{"formula": "α-cristobalite SiO2(101) with 4.9 single silanols per nm²", "case": "band of the symmetric Mo-Cl stretch of Cl bonded to Mo (one mode per cell) at the reacting site before the step O-MoCl4* + AlMe3 → O-MoMeCl3* + AlMe2Cl (earlier: MoCl5 binds at O-H and loses Cl as HCl), 1.6 nm² cell", "xc": "rev-vdW-DF2", "remark": "not checked against measurements", "absolute IR intensity A per cell (E-field perpendicular to the surface) [km/mol]": 18}